Simulation summary

Crystal, Symmetry, System, Theory, Remark, Result
4H-carborundum, -, "Re dopant on a C site, 4H, C k site, charge state +1, 2 unpaired electrons, off-site Re, free-carrier scattering neglected, defect concentration 1×10²⁰ cm⁻³, directionally averaged", PBEsol (partly with r2SCAN force constants) + T-matrix and Boltzmann transport, "the same calculation in r2SCAN missed its lab check on dopants that give free carriers; leaves out scattering by the defect's spin or reorientation; from a small supercell, whose images affect the defect strongly", lattice thermal conductivity at 300 K (with only the defect's mass change) 126 W/(m K)
monoclinic hafnium(IV) oxide, P2_1/c, "Au dopant on a Hf site, q = -3, Au relaxed into a vacancy–Au_i-like complex, phonon–electron scattering omitted, n_def = 1 × 10^20 cm^-3, directional avg.", PBEsol (partly with r2SCAN force constants) + T-matrix and Boltzmann transport, the same calculation in r2SCAN missed its lab check on dopants that give free carriers; the defect's scattering is probably a little low; the host's anharmonic force constants fit less well than usual, lattice thermal conductivity at 300 K (free paths limited by boundaries to 20 nm) 3.98 W/(m K); lattice thermal conductivity at 300 K (free paths limited by boundaries to 100 nm) 5.32 W/(m K); lattice thermal conductivity at 300 K (free paths limited by boundaries to 1000 nm) 6.95 W/(m K)
zinc-blende ZnSe, F-43m, "Sb on Zn's site, charge +1, no free-carrier scattering, 1e20 defects/cm³", HSE06 (partly with r2SCAN force constants) + T-matrix and Boltzmann transport, "the same calculation in r2SCAN missed its lab check on dopants that give free carriers; from a small supercell, whose images affect the defect strongly", lattice thermal conductivity at 300 K (with only the defect's mass change) 15.4 W/(m K)
zinc-blende GaSb, F-43m, "O on Sb's site, charge -1, O relaxed off the site, no free-carrier scattering, 1e20 defects/cm³", PBEsol (partly with r2SCAN force constants) + T-matrix and Boltzmann transport, "the same calculation in r2SCAN missed its lab check on dopants that give free carriers; from a small supercell, whose images affect the defect strongly; the host's gap nearly or wholly closes in this functional; sensitive to a small gap between the defect's levels", lattice thermal conductivity at 300 K (with only the defect's mass change) 22.6 W/(m K)